First-principles data

Calculations on TlTaSi3O9 (space group P-6c2) with r2SCAN shifted to the HSE06 gap yield a n(0) of 1.77, an electronic part of the relative permittivity (ε_el) of 3.12, an index of refraction at 589 nm of 1.80, a long-wavelength Δn of 0.003, a refractive-index anisotropy at 589 nm of 0.004 and a reciprocal dispersive power of 38. Calculations on rhombohedral NpOCl (space group R-3m) with r2SCAN+rVV10 shifted to the HSE06 gap yield a n(0) of 2.13, an electronic part of the relative permittivity (ε_el) of 4.56, an index of refraction at 589 nm of 2.34, a long-wavelength Δn of 0.163, a refractive-index anisotropy at 589 nm of 0.346 and a direct optical absorption onset E_onset at 1 μm⁻¹ of 2.42 eV. With r2SCAN shifted to the HSE06 gap, we obtain for CuZnP4O12 (space group C2/c) a n(0) of 1.60, an electronic part of the relative permittivity (ε_el) of 2.57, an index of refraction at 589 nm of 1.61, a long-wavelength Δn of 0.065, a refractive-index anisotropy at 589 nm of 0.072 and a reciprocal dispersive power of 70. Calculations on monoclinic BaPuP₂O₈ (space group C2/m) with r2SCAN shifted to the HSE06 gap yield a n(0) of 1.71, an electronic part of the relative permittivity (ε_el) of 2.94, an index of refraction at 589 nm of 1.74, a long-wavelength Δn of 0.058, a refractive-index anisotropy at 589 nm of 0.061 and a reciprocal dispersive power of 37. Calculations on monoclinic HgTlBr₂F (space group P2₁/m) with r2SCAN+rVV10 shifted to the HSE06 gap yield a n(0) of 2.09, an electronic part of the relative permittivity (ε_el) of 4.38, an index of refraction at 589 nm of 2.20, a long-wavelength Δn of 0.051, a refractive-index anisotropy at 589 nm of 0.061 and a reciprocal dispersive power of 12. Calculations on monoclinic Sr₂BaF₇ (space group C2/m) with r2SCAN shifted to the HSE06 gap yield a n(0) of 1.63, an electronic part of the relative permittivity (ε_el) of 2.66, an index of refraction at 589 nm of 1.80, a long-wavelength Δn of 0.476, a refractive-index anisotropy at 589 nm of 0.872 and a direct optical absorption onset E_onset at 1 μm⁻¹ of 2.82 eV. Calculations on orthorhombic TcK₃O₄ (space group Pmn2₁) with r2SCAN shifted to the HSE06 gap yield a n(0) of 1.84, an electronic part of the relative permittivity (ε_el) of 3.38, an index of refraction at 589 nm of 1.91, a long-wavelength Δn of 0.098, a refractive-index anisotropy at 589 nm of 0.110 and a direct optical absorption onset E_onset at 1 μm⁻¹ of 2.60 eV. Calculations on C11H8ClN5O7 (space group P-1) with r2SCAN+rVV10 shifted to the HSE06 gap yield a n(0) of 1.92, an electronic part of the relative permittivity (ε_el) of 3.70, an index of refraction at 589 nm of 2.06, a long-wavelength Δn of 0.383, a refractive-index anisotropy at 589 nm of 0.497 and a direct optical absorption onset E_onset at 1 μm⁻¹ of 2.92 eV. Calculations on orthorhombic MnSr₂BaS₄ (space group Cmcm) with r2SCAN+rVV10 shifted to the HSE06 gap yield a n(0) of 2.14, an electronic part of the relative permittivity (ε_el) of 4.60, an index of refraction at 589 nm of 2.24, a long-wavelength Δn of 0.029, a refractive-index anisotropy at 589 nm of 0.034 and a reciprocal dispersive power of 16. Calculations on triclinic C₂₀H₂₀Cl₂MnN₄O₂ (space group P-1) with r2SCAN+rVV10 shifted to the HSE06 gap yield a n(0) of 1.79, an electronic part of the relative permittivity (ε_el) of 3.22, an index of refraction at 589 nm of 1.84, a long-wavelength Δn of 0.386, a refractive-index anisotropy at 589 nm of 0.438 and a reciprocal dispersive power of 19. Calculations on rhombohedral NaAtBr₂ (space group R-3m) with r2SCAN+rVV10 shifted to the HSE06 gap yield a n(0) of 1.99, an electronic part of the relative permittivity (ε_el) of 3.95, an index of refraction at 589 nm of 2.11, a long-wavelength Δn of 0.788, a refractive-index anisotropy at 589 nm of 0.984 and a direct optical absorption onset E_onset at 1 μm⁻¹ of 2.80 eV. Calculations on rhombohedral NbHSeS (space group R3m) with r2SCAN+rVV10 shifted to the HSE06 gap yield a n(0) of 3.22, an electronic part of the relative permittivity (ε_el) of 10.4, an index of refraction at 589 nm of 3.61, a long-wavelength Δn of 0.351, a refractive-index anisotropy at 589 nm of 0.503 and a direct optical absorption onset E_onset at 1 μm⁻¹ of 2.65 eV. With r2SCAN shifted to the HSE06 gap, we obtain for cubic thallium(I) borohydride (space group F-43m) a n(0) of 1.89, an electronic part of the relative permittivity (ε_el) of 3.56, an index of refraction at 589 nm of 1.94, a reciprocal dispersive power of 24, a direct optical absorption onset E_onset at 1 μm⁻¹ of 4.89 eV and a computed optical absorption onset relative to E_g of 0.01 eV. Calculations on BiAlTeCl4 (space group I-4) with r2SCAN+rVV10 shifted to the HSE06 gap yield a n(0) of 2.19, an electronic part of the relative permittivity (ε_el) of 4.79, an index of refraction at 589 nm of 2.33, a long-wavelength Δn of 0.025, a refractive-index anisotropy at 589 nm of 0.032 and a reciprocal dispersive power of 11. Calculations on tetragonal PtGd₂RaO₅ (space group P4/mbm) with r2SCAN shifted to the HSE06 gap yield a n(0) of 2.22, an electronic part of the relative permittivity (ε_el) of 4.94, an index of refraction at 589 nm of 2.28, a long-wavelength Δn of 0.047, a refractive-index anisotropy at 589 nm of 0.058 and a reciprocal dispersive power of 28. Calculations on rhombohedral NbHTe₂ (space group R3m) with r2SCAN+rVV10 shifted to the HSE06 gap yield a n(0) of 3.61, an electronic part of the relative permittivity (ε_el) of 13.0, an index of refraction at 589 nm of 4.76, a long-wavelength Δn of 0.359, a refractive-index anisotropy at 589 nm of 1.044 and a direct optical absorption onset E_onset at 1 μm⁻¹ of 2.06 eV.